Simulation summary

formula	space group	case	method	remark	highest zone-center phonon [cm⁻¹]
TaRhCo2	P4/mmm	-	PET-OMat-S (machine-learned potential)	without LO-TO splitting	246
HfNbTi2O8	P422	-	PET-OMat-S (machine-learned potential)	without LO-TO splitting	693
InGaAl2N4	P-42m	-	GGA-PBE	without LO-TO splitting	653
Ba2TiSnO6	Fm-3m	6 GPa	GGA-PBEsol	without LO-TO splitting	789
CaMgPt3O8	R3m	-	MACE-MPA-0 (machine-learned potential)	without LO-TO splitting	589
GaBNAs	P-6m2	+1% uniaxial strain along [11-20]	PBE+D3(BJ)	without LO-TO splitting	906
ZnSiO3 (zinc metasilicate)	C2/m	uniaxial [010] strain of +1%	r²SCAN	without LO-TO splitting	927
C15 TaV2	-	uniaxial [001] strain of +2%	GGA-PBEsol	without LO-TO splitting	369
Cd2SSe	R3m	-	MACE-MPA-0 (machine-learned potential)	without LO-TO splitting	240
Lu2InGaO6	P-6m2	-	GGA-PBEsol	without LO-TO splitting	683
pyrite-type platinum diarsenide	-	-	GGA-PBE	without LO-TO splitting	271
YScO3 (yttrium scandate)	P3m1	-	GGA-PBEsol	without LO-TO splitting	556
Sc2InGa2N5	R-3m	-	PET-MAD-S 1.6 (machine-learned potential)	without LO-TO splitting	688
HfZrSiO6	P3m1	-	CHGNet 0.3.0 (machine-learned potential)	without LO-TO splitting	652
SrIn2As2	P6_3/mmc	-	LDA	without LO-TO splitting	218
KGaF4 (potassium tetrafluorogallate)	I4/mcm	-	SevenNet-0 (machine-learned potential)	without LO-TO splitting	576